crystal; space group; theory; energy of formation [eV/atom]
Co2Pd3Ge3; P63/mcm, hexagonal; r2SCAN; -0.24
RhGa3P2; C2/m, monoclinic; r2SCAN+rVV10; -0.52
Fe4Ge3; P-3m1; r2SCAN; -0.02
NaLaFeO4; P4/nmm, tetragonal; r2SCAN+U; -2.33
WSb2F; P-1, triclinic; r2SCAN+rVV10; -0.74
Lu2NiO4; Pnma, orthorhombic; r2SCAN+U; -3.05
MoAu5P4; P4/mmm, tetragonal; r2SCAN+rVV10; 0.03
VGaSi2; C2, monoclinic; r2SCAN; -0.30
Ca2CuNiN2; P42/mnm; r2SCAN; -0.69
Zn2CrN3; Cmc21; r2SCAN; -0.29
Ti2Cr2GaC3; P63/mmc; r2SCAN; -0.58
FeIr2B; P63/mmc; r2SCAN; -0.20